Calculated properties

With r²SCAN+rVV10, we obtain for ReO2Cl3 (Pnnm) an unsigned quadrupole coupling constant (QCC) of O of 3.77 MHz and a highest nuclear quadrupole resonance frequency of oxygen of 1.13 MHz. With r2SCAN meta-GGA, we obtain for Li4MgPt2Al (P-4m2, No. 115) an unsigned quadrupole coupling constant (QCC) of Al of 0.802 MHz and a highest nuclear quadrupole resonance frequency of aluminum of 0.241 MHz. With r²SCAN+rVV10, we obtain for Ba2GeTe3 (C2/c) an unsigned quadrupole coupling constant (QCC) of Ge of 41.4 MHz and a highest nuclear quadrupole resonance frequency of germanium of 6.89 MHz. Calculations on La2Rh4InSb3 (P-4m2, No. 115) with r2SCAN meta-GGA yield an unsigned quadrupole coupling constant (QCC) of In of 153 MHz and a highest nuclear quadrupole resonance frequency of indium of 25.5 MHz. Calculations on PdRuTe4 (P2_1/c, No. 14) with r2SCAN meta-GGA yield an unsigned quadrupole coupling constant (QCC) of Ru of 44.1 MHz and a highest nuclear quadrupole resonance frequency of ruthenium of 13.0 MHz. With r2SCAN meta-GGA, we obtain for Zr4GeAs (P4/mcc, No. 124) an unsigned quadrupole coupling constant (QCC) of Ge of 62.6 MHz, a highest nuclear quadrupole resonance frequency of germanium of 10.4 MHz, an electric field gradient V_zz at As of 17.6 ×10²¹ V/m², a (V_xx − V_yy)/V_zz at the As site of 0.00, an unsigned quadrupole coupling constant (QCC) of As of 132 MHz and a highest nuclear quadrupole resonance frequency of arsenic of 66.2 MHz. Calculations on MgAu3In (Cm, No. 8) with r2SCAN meta-GGA yield an unsigned quadrupole coupling constant (QCC) of In of 94.9 MHz and a highest nuclear quadrupole resonance frequency of indium of 15.2 MHz. Calculations on LiVO2F2 (P2_1/m, No. 11) with r2SCAN meta-GGA yield an unsigned quadrupole coupling constant (QCC) of V of 7.58 MHz and a highest nuclear quadrupole resonance frequency of vanadium of 1.48 MHz.